DFT results

Calculations on wurtzite Si0.5Ge0.5 (-1.5% axial strain in the [11-20] direction) with PW91 yield a cell volume per atom of 21.8 A^3/atom.
Calculations on Sc3PbC (Pm-3m) with optB88-vdW yield a density of states within about 0.2 eV of the Fermi energy of 0.531 states/eV per atom.
Calculations on ordered Al0.5Ga0.5N (P3m1, #156) (-1.5% [1-100] uniaxial strain, lateral dimensions fixed) with GGA-PBE yield a calculated bandgap energy of 2.71 eV.
With PBE+D3(BJ), we obtain for ordered MoS0.5Se1.5 (P3m1, #156) a cell volume per atom of 19.1 A^3/atom.
Calculations on a free-standing 2D crystal of Bi2Te2Se with GGA-PBEsol yield an IP of 5.41 eV.
Calculations on ordered Si0.5Ge2.5N4 (Pm, #6) with PBE+D3 yield a calculated smallest valence-to-conduction band gap at the same k-point of 2.394 eV.
With rSCAN, we obtain for a free-standing 2D crystal of zirconium tin sulfide ZrSn3S8 (biaxially strained in plane by -2.4%) an electron affinity χ of 5.78 eV.
Calculations on ordered InSb0.25P0.75 (P-43m, #215) ((001)-plane biaxial strain: +1.5%) with PET-OMAD-S (machine-learned potential) yield a ΔE vs. the undeformed cell of 2.809 meV/atom and an average in-plane stress (tensile positive) of 1.049 GPa.
Calculations on the yttrium cobalt boride Y3Co13B2 (P6/mmm, #191) with GGA-PBE yield a magnetic moment per atom of 0.79 Bohr magnetons per atom.
With LAK, we obtain for ordered CdS0.5Te0.5 (P-4m2, #115) a calculated bandgap energy of 1.02 eV.
In the lab, LiNbO3 (R3c) shows an optical gap of 3.78 eV. With GGA-PBEsol, we obtain for paraelectric lithium metaniobate a calculated bandgap energy of 2.60 eV.
With GGA-PBE, we obtain for the hafnium zirconium titanium nitride HfZrTiN3 (Imm2, #44) a maximum distance from Ti to its first-shell neighbors of 2.241 Å.